First-principles data

the gas-phase oxidative addition Ru(tmm)(CO)2 + HI → RuH(tmm)I(CO)2, tmm: trimethylenemethane by ωB97X-D3(BJ) (remark: a species has a lower, rearranged form; a species is a high-lying triplet, not what would really form) -> Ru Hirshfeld charge (product) 0.26 e
gas-phase reaction Ru(C2H5)Cp(CO) + B(OH)(OSiH3)2 → RuH(OB(OSiH3)2)(C2H5)Cp(CO), second reactant: a molecular model of boron's hydroxyl; surface modeled: silica by ωB97X-D3(BJ) (remark: a species has a lower, rearranged form) -> Ru Hirshfeld charge (product) 0.45 e
gas-phase oxidative addition Ru(tmm)(CO)2 + CH3CH2I → Ru(C2H5)(tmm)I(CO)2, tmm: trimethylenemethane by ωB97X-D3(BJ) (remark: a species has a lower, rearranged form) -> Ru Hirshfeld charge (product) 0.34 e
gas-phase reaction RuO4 + cyclo[NHSiH2NHSiH2] → RuO3(cyclo[NSiH2NHSiH2])(OH), second reactant: a molecular model of a silazane ring of two Si; surface modeled: silicon nitride by ωB97X-D3(BJ) (remark: a species has a lower, rearranged form) -> Ru Hirshfeld charge (product) 1.02 e
gas-phase oxidative addition Ru(C2H5)Cp(CO) + CH3OH → RuH(C2H5)(CH3O)Cp(CO) by ωB97X-D3(BJ) (remark: a species has a lower, rearranged form) -> Ru Hirshfeld charge (product) 0.43 e
gas-phase oxidative addition Ru(cod)(CO)2 + NH3 → RuH(NH2)(cod)(CO)2, cod: 1,5-cyclooctadiene by ωB97X-D3(BJ) -> Ru Hirshfeld charge (product) 0.33 e
bimolecular oxidative-addition reaction between Ru(CH₂CHCHCH₂)(CO)₂(g) and HCl(g) producing RuH(CH₂CHCHCH₂)Cl(CO)₂(g) by ωB97X-D3(BJ) (remark: a species has a lower, rearranged form; the path may end in a higher isomer of the product) -> Ru Hirshfeld charge (product) 0.31 e
bimolecular oxidative-addition reaction between Ru(CH₂CHCHCH₂)(CO)₂(g) and HI(g) producing RuH(CH₂CHCHCH₂)I(CO)₂(g) by ωB97X-D3(BJ) (remark: a species has a lower, rearranged form; the path may end in a higher isomer of the product) -> Ru Hirshfeld charge (product) 0.28 e
gas-phase oxidative addition Ru(chd)(CO)2 + SiH2Cl2 → RuH(SiHCl2)(chd)(CO)2, chd: 1,3-cyclohexadiene by ωB97X-D3(BJ) (remark: a species has a lower, rearranged form; the bond is only partly broken in the product) -> Ru Hirshfeld charge (product) 0.25 e
the gas-phase oxidative addition Ru(PhEt) + NH3 → RuH(PhEt)(NH2), PhEt: ethylbenzene by ωB97X-D3(BJ) -> Ru Hirshfeld charge (product) 0.30 e